DFT results

## bare TiN(100) surface, reaction [C2H5S2]* + Ru(tmm)(CO)3 → [C2H5S2]Ru(tmm)(CO)2* + CO (Ru(tmm)(CO)3 = tricarbonyl(trimethylenemethane)ruthenium) at a full inhibitor layer of 1,2-ethanedithiol (bound by ethanedithiol → C2H5S2* + ½ H2; 3.4 per nm²), less one molecule per cell,, cell footprint 1.78 nm²
r2SCAN+rVV10 results
remark: an unconfirmed saddle; the reference layer relaxed to a lower form
d(Ru–S) of the reacting pair at the TS: 3.14 angstrom
d(Ru–C) of the reacting pair at the TS: 2.61 angstrom

## bare Cu(111), reaction [C3H4F3S]* + HfCl4 → Cl* + [C3H4F3S]HfCl3 at a full inhibitor layer of CF3C2H4SH (bound by CF3C2H4SH → C3H4SF3* + ½ H2; 6.1 per nm²), 1.48 nm² cell
optB88-vdW//r2SCAN+rVV10 results
remark: not checked against measurements; a higher saddle may lie on the way; a surface atom is drawn up, over an unknown barrier; an inhibitor lifts off the surface, over an unknown barrier; from a constrained structure, not a true saddle; the products lie above the transition state
TS energy relative to separated reactants: 1.60 eV

## amorphous Ta2O5 at an OH density of 4.7 per nm² on which Mo(C6H6)2 has bound as O-Mo(C6H6)(C6H6·H)* by taking H from a surface O-H*, reaction Mo(C6H6)(C6H6·H)* + H2 → MoH(C6H6)(C6H6·H)* + H* (with that H on an atom that held the fragment), 1.27 nm² supercell, gas pressure 10 Pa
transition-state theory on r2SCAN+rVV10 results
remark: not checked against measurements; a by-product's leaving isn't counted; a lower path may exist; a product has no bond to the surface, and might desorb; one patch of a glass that a learned potential made; other bonds change too; the product can fall back, so it assumes a further step that takes 1 s; the slab has a lower form; with estimated vibrations
log10(net TOF / s⁻¹) at 150 °C, without competing reactions: -11.7
log10(net TOF / s⁻¹) at 250 °C, without competing reactions: -11.0
log10(net TOF / s⁻¹) at 350 °C, without competing reactions: -10.9
log10(net TOF / s⁻¹) at 450 °C, without competing reactions: -10.8

## amorphous HfO2 with 6.7×10¹⁴ OH/cm², reaction O-[C4H12NSi]* + Hf(OiPr)4 → O-Hf(OiPr)3* + [C4H12NSi]OiPr (Hf(OiPr)4 = tetraisopropoxohafnium) at a full inhibitor layer of bis(dimethylamino)dimethylsilane (bound by SiMe2(NMe2)2 + H* → SiC4H12N* + C2H7N; 1.7 per nm²), 1.19 nm² supercell, gas pressure 10 Pa
transition-state theory on ωB97M-V//r2SCAN+rVV10 results
remark: not checked against measurements; crowded by its periodic images; one patch of a glass that a learned potential made; with estimated vibrations
log10(net TOF / s⁻¹) at 150 °C, without competing reactions: -13.3
log10(net TOF / s⁻¹) at 250 °C, without competing reactions: -11.7
log10(net TOF / s⁻¹) at 350 °C, without competing reactions: -10.5

## methyl-terminated amorphous SiO2 with residual OH (2.8 Si-CH3 and 1.4 OH per nm²), a model of SiOCH, reaction O-H* + Si(NCO)4 → O-Si(NCO)3* + HNCO, cell footprint 1.45 nm²
rev-vdW-DF2//r2SCAN+rVV10 results
remark: r2SCAN+rVV10 missed its lab check on barriers; one patch of a glass that a learned potential made; the slab may have a lower form
activation energy from the adsorbed state: 1.30 eV
TS energy relative to separated reactants: 0.60 eV

## amorphous MoO3 surface bearing 4.1 OH groups per square nanometer, a model of the native oxide on Mo metal, reaction Ru(EtCp)2 → C14H17Ru* + H* (by C-H scission; Ru(EtCp)2 = bis(ethylcyclopentadienyl)ruthenium) at a full inhibitor layer of ethanol (bound by EtOH + OH* → C2H5O* + H2O; 3.4 per nm²), less one molecule per cell,, 1.46 nm² supercell, gas pressure 10 Pa
transition-state theory on HSE06-D3(BJ)//r2SCAN+rVV10 results
remark: not checked against measurements; from a constrained structure, not a true saddle; its electronic state is in doubt; one patch of a glass that a learned potential made; with estimated vibrations
decadic logarithm of the reverse reaction rate constant, k in s⁻¹, at 250 °C: -2.0

## clean Ru(0001) surface, reaction MoO2(acac)2 → C10H13MoO6* + H* (by C-H scission; MoO2(acac)2 = bis(acetylacetonato)dioxomolybdenum), cell footprint 1.57 nm²
RPBE//r2SCAN+rVV10 results
remark: r2SCAN+rVV10 missed its lab check on barriers; a structure isn't fully relaxed
TS energy relative to separated reactants: 0.36 eV

## Si(100)-(2×1), with one H on each dimer atom, carrying the product of MoOCl4 → MoOCl3* + Cl* (opening one of the surface's Si-Si bonds), reaction MoCl3(μ-O)* + H2 → MoHCl2(μ-O)* + HCl, cell footprint 1.18 nm²
HSE06-D3(BJ)//r2SCAN+rVV10 results
remark: not checked against measurements; the precursor's own reaction is doubtful
reaction energy between isolated reactants and isolated products: 0.88 eV

## model of the native oxide film on cobalt, wurtzite CoO(0001) with bridging OH at a surface density of 5.7 nm⁻², reaction MoO2Cl2 → MoO2Cl* + Cl* at a full inhibitor layer of acetylacetone (enol) (bound by Hacac + OH* → C5H7O2* + H2O; 2.8 per nm²), cell footprint 1.40 nm²
rev-vdW-DF2//r2SCAN+rVV10 results
remark: not checked against measurements; a lower path may exist; from a constrained structure, not a true saddle; its electronic state is in doubt; the top may be a constrained point on the way into the layer; this method nearly closes the oxide's gap
TS energy relative to separated reactants: -0.60 eV
shift of the transition-state energy by the inhibitor, inhibited less uninhibited surface, each at its best site: 1.48 eV

## bare Ru(0001) versus α-cristobalite SiO2(101) with 4.9 OCH3 per nm², initial uptake of RuO4 with no inhibitor, gas-phase precursor at a pressure of 10 Pa
transition-state theory on rev-vdW-DF2//r2SCAN+rVV10 (no better than guessing on published processes) results
remark: this method missed its lab check on sticking probabilities; first steps on ideal surfaces, not a film's selectivity; this approach missed its lab check on selectivity; uptake on Ru(0001) may be too high
log10 of the uptake rate on Ru(0001) over that on methoxylated cristobalite (150 °C): 10.9
log10 of the uptake rate on Ru(0001) over that on methoxylated cristobalite (250 °C): 9.7
log10 of the uptake rate on Ru(0001) over that on methoxylated cristobalite (350 °C): 8.9

## hydroxylated (0001) surface of wurtzite ZnO with 5.6 bridging OH groups per nm², reaction O-H* + Hf(NMe2)4 → O-Hf(NMe2)3* + HNMe2 (Hf(NMe2)4 = tetrakis(dimethylamido)hafnium) at a full inhibitor layer of (dimethylamino)trimethylsilane (bound by SiMe3(NMe2) + H* → SiC3H9* + C2H7N; 2.8 per nm²), less one molecule per cell,, 1.44 nm² supercell, gas pressure 10 Pa
transition-state theory on HSE06-D3(BJ)//r2SCAN+rVV10 results
remark: not checked against measurements; other bonds change too; the polar slab has an unscreened field; with estimated vibrations
log10(net TOF / s⁻¹) at 150 °C, without competing reactions: 4.1
log10(net TOF / s⁻¹) at 250 °C, without competing reactions: 3.8
log10(net TOF / s⁻¹) at 350 °C, without competing reactions: 2.2

## clean c-TaN(100), distorted, reaction aniline → C6H6N* + H* (by C-H scission, on the surface's metal atoms), 1.54 nm² supercell, gas pressure 10 Pa
transition-state theory on rev-vdW-DF2//r2SCAN+rVV10 results
remark: this method missed its lab check on sticking probabilities; a structure isn't fully relaxed; its electronic state is in doubt; the ideal slab's distortion is peculiar to this cell
Ea(from adsorbed state, 250 °C) in the Arrhenius rate law: 1.26 eV
log10 of the first-order rate constant for reaction of the adsorbed species, in s⁻¹, at 250 °C: 1.5
decadic logarithm of the reverse reaction rate constant, k in s⁻¹, at 250 °C: 0.3
log10 γ (γ = reaction probability per collision) at 250 °C: 0.0

## bare Mo(110), reaction Si(OH)(OtBu)3 → Si(OtBu)3* + OH* (Si(OH)(OtBu)3 = tris(tert-butoxy)(hydroxy)silane) at a full inhibitor layer of (dimethylamino)trimethylsilane (bound by SiMe3(NMe2) → SiC5H14N* + ½ H2; 2.0 per nm²), 1.54 nm² cell, gas at 10 Pa
transition-state theory on optB88-vdW//r2SCAN+rVV10 results
remark: not checked against measurements; a product has no bond to the surface, and might desorb; from a constrained structure, not a true saddle; other bonds change too; the inhibitors move aside, over an unknown barrier; with estimated vibrations
log10(net TOF / s⁻¹) at 150 °C, without competing reactions: -11.6
log10(net TOF / s⁻¹) at 250 °C, without competing reactions: -10.1
log10(net TOF / s⁻¹) at 350 °C, without competing reactions: -9.1

## bare NiSi(010), in the setting Pnma, whose b is the shortest axis, 2.26 nm² cell
r2SCAN+rVV10 results
remark: the slab has a lower form
work function (WF): 4.79 eV

## clean W(110) surface, pentakis(dimethylamido)tantalum adsorbed on a full inhibitor layer of butanethiol (bound by BuSH → C4H9S* + ½ H2; 6.1 per nm²), less one molecule per cell,, cell footprint 1.48 nm²
r2SCAN+rVV10 results
remark: not checked against measurements; the reference layer relaxed to a lower form
non-dissociative adsorption energy (negative if bound): -0.67 eV

## amorphous Al2O3 with a surface F density of 7.2 nm⁻², reaction F* + MoCl5 → Cl* + MoFCl4, cell footprint 1.11 nm²
HSE06-D3(BJ)//r2SCAN+rVV10 results
remark: r2SCAN+rVV10 missed its lab check on barriers; one patch of a glass that a learned potential made; other bonds change too; the slab has a lower form
TS energy relative to separated reactants: -1.54 eV